First-principles data

With r²SCAN, we obtain for ZrTiSi [I4/mmm] (+2.4% biaxial strain in the (001) plane) (remark: without LO-TO splitting) a highest Γ-point phonon frequency of 336 1/cm.